Calculated properties

Compound & Space group & Method & Remark & Result \\
\hline
In2SeS4 & C2/m & SevenNet-l3i5+D3(BJ) (machine-learned potential) & - & shear modulus (Hill average) 8.19 GPa; Young's modulus (Hill average) 21.52 GPa; highest zone-centre vibration of the computed cell 346.3 cm⁻¹; Poisson's ratio (Hill average) 0.314 \\
ordered W0.8Mo0.2S1.4Se0.6 & Cm & PET-OMat-S+D3(BJ) (machine-learned potential) & - & shear modulus (Hill average) 36.47 GPa; Young's modulus (Hill average) 90.27 GPa; Poisson's ratio (Hill average) 0.238 \\
BaSrNiH4 & Cmcm & PET-OMat-S (machine-learned potential) & - & shear modulus (Hill average) 16.61 GPa; Young's modulus (Hill average) 42.34 GPa; highest zone-centre vibration of the computed cell 1723 cm⁻¹; energy of mixing from Sr2NiH4 and Ba2NiH4 in the I4/mmm structure 9.927 meV/atom; Poisson's ratio (Hill average) 0.274; longitudinal speed of sound in a polycrystal 3.557 km/s \\
ordered Ta0.5Nb0.5CoP & Pmn21 & SevenNet-l3i5 (machine-learned potential) & - & shear modulus (Hill average) 80.41 GPa; Young's modulus (Hill average) 216.9 GPa; highest zone-centre vibration of the computed cell 376.4 cm⁻¹; energy of mixing from TaCoP and NbCoP in the Pnma structure -2.830 meV/atom; Poisson's ratio (Hill average) 0.349; longitudinal speed of sound in a polycrystal 5.948 km/s \\
CoW5Ta6 & Immm & PET-OMat-S (machine-learned potential) & - & shear modulus (Hill average) 81.61 GPa; Young's modulus (Hill average) 219.0 GPa; highest zone-centre vibration of the computed cell 196.0 cm⁻¹; Poisson's ratio (Hill average) 0.342; longitudinal speed of sound in a polycrystal 4.452 km/s; transverse speed of sound in a polycrystal 2.184 km/s \\
GaInCaF6 & P312 & SevenNet-0 (machine-learned potential) & - & shear modulus (Hill average) 10.95 GPa; Young's modulus (Hill average) 29.34 GPa; elastic constant C11 61.44 GPa; elastic constant C12 39.30 GPa; elastic constant C13 18.86 GPa; elastic constant C33 29.99 GPa \\
CdAuCs2O & P21/m & SevenNet-0 (machine-learned potential) & doubtful: it relaxed to a cell whose proportions differ from the given one's by over 8% & shear modulus (Hill average) 6.69 GPa; Young's modulus (Hill average) 17.71 GPa; Poisson's ratio (Hill average) 0.324; longitudinal speed of sound in a polycrystal 2.059 km/s; transverse speed of sound in a polycrystal 1.050 km/s; elastic Debye temperature 109.9 K \\
Pb2Na2KCl8 & P-1 & PET-MAD-S 1.6 (machine-learned potential) & - & shear modulus (Hill average) 5.87 GPa; Young's modulus (Hill average) 14.74 GPa; highest zone-centre vibration of the computed cell 201.8 cm⁻¹; energy of mixing from K3Pb2Cl8 and Na3Pb2Cl8 in the P-1 structure 15.36 meV/atom; Poisson's ratio (Hill average) 0.255; longitudinal speed of sound in a polycrystal 2.341 km/s \\
Pb2MgS3 & P-3m1 & PET-MAD-S 1.6 (machine-learned potential) & - & shear modulus (Hill average) 31.04 GPa; Young's modulus (Hill average) 79.69 GPa; elastic constant C11 92.38 GPa; elastic constant C12 39.77 GPa; elastic constant C13 46.12 GPa; elastic constant C33 106.0 GPa \\
Ag2SnSTe2 & Cmc21 & PET-OMat-S (machine-learned potential) & - & shear modulus (Hill average) 11.49 GPa; Young's modulus (Hill average) 31.40 GPa; Poisson's ratio (Hill average) 0.367; longitudinal speed of sound in a polycrystal 3.135 km/s; transverse speed of sound in a polycrystal 1.437 km/s; elastic Debye temperature 153.6 K \\
ordered AgAlTe0.5Se1.5 & Fmm2 & PET-OMat-S+D3(BJ) (machine-learned potential) & - & shear modulus (Hill average) 15.53 GPa; Young's modulus (Hill average) 42.56 GPa; highest zone-centre vibration of the computed cell 383.6 cm⁻¹; energy of mixing from AgAlSe2 and AgAlTe2 in the P-4m2 structure 6.693 meV/atom; Poisson's ratio (Hill average) 0.370; longitudinal speed of sound in a polycrystal 3.818 km/s \\
Ga2Al2Mn3YO12 & C2/m & SevenNet-0 (machine-learned potential) & not the ground state & shear modulus (Hill average) 95.17 GPa; Young's modulus (Hill average) 243.0 GPa; highest zone-centre vibration of the computed cell 612.3 cm⁻¹; energy of mixing from YMn3Al4O12 and YMn3Ga4O12 in the Im-3 structure 1.794 meV/atom; Poisson's ratio (Hill average) 0.277; longitudinal speed of sound in a polycrystal 7.597 km/s \\